When the gas-phase protolysis SiHCl3 + CH3CH(CH3)OH → SiCl3OCH(CH3)2 + H2 is calculated with PBE0-D3(BJ)//ωB97X-D3(BJ) (remark: the same calculation in ωB97M-V missed its lab check on activation energies), the ΔH‡ (298 K, singlet path, vs. separated reactants) is 98.7 kJ mol⁻¹.
We ran ωB97M-V//PBE0-D3(BJ) on the gas-phase reaction Zr(NEt2)4 → ZrH(NEt2)3 + EtN=CHMe (remark: not checked against measurements; the saddle lies below the separated products) and found that its HTS − H_reactants at 298 K, single step is 157.5 kJ mol⁻¹, its one-step free-energy barrier, ΔG‡, at T = 298 K and p = 1 bar is 163 kJ mol⁻¹, its one-step free-energy barrier, ΔG‡, at T = 500 K and p = 1 bar is 164 kJ mol⁻¹ and its one-step free-energy barrier, ΔG‡, at T = 700 K and p = 1 bar is 165 kJ mol⁻¹.
We ran r2SCAN-D4//ωB97X-D3(BJ) on H + InCl3 → HCl + InCl2 (abstraction, gas phase) (remark: the same calculation in ωB97M-V missed its lab check on activation energies) and found that its ΔH‡(298 K) relative to separated reactants on the doublet surface is -21.0 kJ mol⁻¹.
We ran CCSD(T)//PBE0-D3(BJ) on the gas-phase reaction SnI4 + HF → SnFI3 + HI (remark: not checked against measurements; the barrier from the reactants' complex may be much higher) and found that its one-step enthalpic barrier at 298 K, measured from the isolated reactants is 99.0 kJ mol⁻¹.
We ran CCSD(T)//ωB97X-D3(BJ) on the protonolysis reaction NbF5(g) + HCl(g) → NbClF4(g) + HF(g) (remark: the same calculation in ωB97M-V missed its lab check on activation energies; the saddle lies below the separated products; its basis overbinds saddles with such heavy atoms, so the barrier is probably too low) and found that its ΔH‡ (298 K, singlet path, vs. separated reactants) is 25.4 kJ mol⁻¹.
When the gas-phase silylation reaction GeH4 + Si2H6 → GeH3SiH3 + SiH4 is calculated with PW6B95-D3(BJ)//ωB97X-D3(BJ) (remark: not checked against measurements), the ΔH‡ (298 K, singlet path, vs. separated reactants) is 280.6 kJ mol⁻¹.
We ran ωB97M(2)//PBE0-D3(BJ) on the gas-phase reaction GeCl3(NiPr2) → GeHCl3 + iPrN=CMe2 (remark: not checked against measurements) and found that its HTS − H_reactants at 298 K, single step is 266.5 kJ mol⁻¹.
We ran CCSD(T)//ωB97X-D3(BJ) on the gas-phase reaction HCl + SiF(OSiH3)3 → HF + SiCl(OSiH3)3 (second reactant: a molecular model of a fluoride; surface modeled: silica) (remark: not checked against measurements) and found that its ΔH‡ (298 K, singlet path, vs. separated reactants) is 171.8 kJ mol⁻¹.
When the gas-phase reaction In(NEtMe)3 + H2S → In(NEtMe)2(SH) + HNEtMe is calculated with ωB97M-V (remark: not checked against measurements; the reactants first form a complex; the barrier from the reactants' complex may be much higher), the one-step enthalpic barrier at 298 K, measured from the isolated reactants is -30.9 kJ mol⁻¹, the activation Gibbs energy ΔG‡ at 298 K and 1 bar for a single step, with separated reactants as the zero of energy is 19 kJ mol⁻¹, the activation Gibbs energy ΔG‡ at 500 K and 1 bar for a single step, with separated reactants as the zero of energy is 54 kJ mol⁻¹, the activation Gibbs energy ΔG‡ at 700 K and 1 bar for a single step, with separated reactants as the zero of energy is 88 kJ mol⁻¹ and the entropic term ΔS‡ of the one-step barrier at 298 K and 1 bar, measured from separated reactants is -167 J/(mol K).
When the gas-phase reaction HfI4 + H2S → HfI3(SH) + HI is calculated with ωB97M(2)//PBE0-D3(BJ) (remark: not checked against measurements; the barrier from the reactants' complex may be much higher), the one-step enthalpic barrier at 298 K, measured from the isolated reactants is 74.3 kJ mol⁻¹.
When the gas-phase reaction HfCl4 + H2O → HfCl3(OH) + HCl is calculated with PBE0-D3(BJ) (remark: not checked against measurements; the saddle lies below the separated products; the barrier from the reactants' complex may be much higher), the one-step enthalpic barrier at 298 K, measured from the isolated reactants is 11.7 kJ mol⁻¹ and the entropic term ΔS‡ of the one-step barrier at 298 K and 1 bar, measured from separated reactants is -131 J/(mol K).
When the gas-phase reaction GeMe3(nBu) → GeHMe3 + C4H8 (C4H8: 1-butene) is calculated with PBE0-D3(BJ) (remark: not checked against measurements), the HTS − H_reactants at 298 K, single step is 366.3 kJ mol⁻¹ and the one-step activation entropy at 298 K and 1 bar is 2 J/(mol K).
When the gas-phase reaction B(NEtMe)3 + H2O → B(NEtMe)2(OH) + HNEtMe is calculated with ωB97M-V//PBE0-D3(BJ) (remark: not checked against measurements; the barrier from the reactants' complex may be much higher), the one-step enthalpic barrier at 298 K, measured from the isolated reactants is 98.9 kJ mol⁻¹, the activation Gibbs energy ΔG‡ at 298 K and 1 bar for a single step, with separated reactants as the zero of energy is 143 kJ mol⁻¹, the activation Gibbs energy ΔG‡ at 500 K and 1 bar for a single step, with separated reactants as the zero of energy is 174 kJ mol⁻¹ and the activation Gibbs energy ΔG‡ at 700 K and 1 bar for a single step, with separated reactants as the zero of energy is 204 kJ mol⁻¹.
We ran ωB97M(2)//PBE0-D3(BJ) on the gas-phase reaction RuCp(dmpd) + H2 → RuCpH + Hdmpd (dmpd: 2,4-dimethylpentadienyl) (remark: not checked against measurements; the saddle lies below the separated products; oxidative addition wasn't searched) and found that its one-step enthalpic barrier at 298 K, measured from the isolated reactants is 198.7 kJ mol⁻¹.
We ran PBE0-D3(BJ)//ωB97X-D3(BJ) on the gas-phase protolysis CoCp2 + HCOOH → Co(HCOO)Cp + CpH (remark: the same calculation in ωB97M-V missed its lab check on activation energies; part of the path wasn't followed, so the barrier may be higher) and found that its Δ‡H at 298 K (quartet path, vs. separated reactants) is 35.5 kJ mol⁻¹.
We ran CCSD(T)//PBE0-D3(BJ) on the gas-phase reaction HfCp2Cl2 + H2O → HfCp2Cl(OH) + HCl (remark: not checked against measurements; the saddle lies below the separated products; the barrier from the reactants' complex may be much higher) and found that its one-step enthalpic barrier at 298 K, measured from the isolated reactants is 30.9 kJ mol⁻¹.
We ran r2SCAN-D4//ωB97X-D3(BJ) on the gas-phase protolysis Pt(MeCp)(CH3)3 + HCl → Pt(CH3)3Cl + MeCpH (MeCpH: 1-methylcyclopentadiene) (remark: the same calculation in ωB97M-V missed its lab check on activation energies; a lower saddle may exist) and found that its ΔH‡ (298 K, singlet path, vs. separated reactants) is 47.1 kJ mol⁻¹.
We ran PBE0-D3(BJ)//ωB97X-D3(BJ) (ωB97X-V for some structures) on the gas-phase insertion pathway from WF6 + SiF2 to W(SiF3)F5 (remark: the same calculation in ωB97M-V missed its lab check on activation energies) and found that its ΔH‡ (298 K, singlet path, vs. separated reactants) is 46.9 kJ mol⁻¹.
We ran optB88-vdW//PBE0-D3(BJ) on the gas-phase reaction Al(CH3CH(CH2)CH3)2(CH3O) → Al(CH3CH(CH2)CH3)(CH3O)(CH3) + CH3CHCH2 (remark: the same calculation in ωB97M-V missed its lab check on main-group barriers) and found that its transition-state enthalpy relative to reactants at 298 K, one step is 138.0 kJ mol⁻¹.
We ran PW6B95-D3(BJ)//ωB97X-D3(BJ) on the protonolysis reaction TaF5(g) + H2O2(g) → Ta(OOH)F4(g) + HF(g) (remark: the same calculation in ωB97M-V missed its lab check on activation energies) and found that its ΔH‡ (298 K, singlet path, vs. separated reactants) is 17.4 kJ mol⁻¹.
We ran ωB97M(2)//PBE0-D3(BJ) on the gas-phase reaction Si(NHiPr)(NMe2)3 → Si(NH2)(NMe2)3 + propene (remark: not checked against measurements) and found that its HTS − H_reactants at 298 K, single step is 293.7 kJ mol⁻¹.
We ran PBE0-D3(BJ) on the gas-phase reaction Al(CH3CH2CH2CH2)(CH3)2 → Al(C2H5)(CH3)2 + C2H4 (remark: the same calculation in ωB97M-V missed its lab check on main-group barriers) and found that its transition-state enthalpy relative to reactants at 298 K, one step is 159.2 kJ mol⁻¹ and its ΔS‡(298 K, 1 bar), single step is -8 J/(mol K).
When the gas-phase reaction Mo(OEt)4 → MoH(OEt)3 + MeCHO is calculated with r2SCAN-D4//ωB97M-V (remark: not checked against measurements; the saddle lies below the separated products), the HTS − H_reactants at 298 K, single step is 110.9 kJ mol⁻¹.
When the gas-phase reaction HfCp(NMe2)3 + NH3 → Hf(NH2)(NMe2)3 + CpH is calculated with r2SCAN-D4//PBE0-D3(BJ) (remark: not checked against measurements; the barrier from the reactants' complex may be much higher), the one-step enthalpic barrier at 298 K, measured from the isolated reactants is 102.1 kJ mol⁻¹.